First-principles data

Within DFT (LDA), Mg2BaAs2O8 [R-3, rhombohedral] is found to have a m_e* of 0.42 m₀.
the rubidium gold fluoride Rb2AuF5 [P4/mmm, tetragonal] was studied in DFT-HSE06 (remark: doubtful), where its m_e* equals 2.13 m₀.
Within LDA+U, the barium titanium tin oxide Ba3Ti2SnO9 [P-3m1, trigonal] (remark: doubtful) is found to have a m_e* of 1.32 m₀.
the zinc hafnium oxide ZnHfO3 [R-3, rhombohedral] was studied in LDA (VWN), where its m_e* equals 0.40 m₀.
Within mBEEF, the strontium lanthanum zirconium oxide SrLa2ZrO6 [R3, rhombohedral] (remark: doubtful) is found to have a m_e* of 4.75 m₀.
the rubidium lithium aluminum hydride Rb2LiAlH6 [P-3m1, trigonal] was studied in DFT-r2SCAN, where its m_e* equals 0.45 m₀.
TiLi2RbCsSe4 [P2, monoclinic] was studied in DFT-r2SCAN, where its m_e* equals 1.87 m₀.
HfCs2Cl4Br2 [I4/mmm, tetragonal] was studied in r²SCAN+D3(BJ)-ATM (remark: doubtful), where its m_e* equals 1.75 m₀.
LuTaS4 [C2/c] was studied in r²SCAN+SOC, where its m_e* equals 0.47 m₀.
Within DFT-r2SCAN, Al4InSbAs4 [R3m, rhombohedral] is found to have a m_e* of 0.11 m₀.
the lanthanum indium iron oxide La2InFeO6 [R-3, rhombohedral] was studied in DFT-r2SCAN (remark: not the ground state; doubtful), where its m_e* equals 4.10 m₀.
Within optB88-vdW, the bismuth aluminum fluoride BiAlF6 [R-3, rhombohedral] is found to have a m_e* of 1.01 m₀.
Lu4Te5S [Pm, monoclinic] was studied in DFT-r2SCAN (remark: doubtful), where its m_e* equals 0.53 m₀.
Within PBEsol+U, the potassium tin zinc telluride K2SnZn2Te4 [C2/m, monoclinic] (remark: doubtful) is found to have a m_e* of 0.42 m₀.
CaAlGa3O7 [P1] was studied in DFT-r2SCAN, where its m_e* equals 0.39 m₀.
the gallium aluminum arsenide Ga2AlAs3 [Cmc21, orthorhombic] was studied in DFT-PBEsol, where its m_e* equals 0.06 m₀.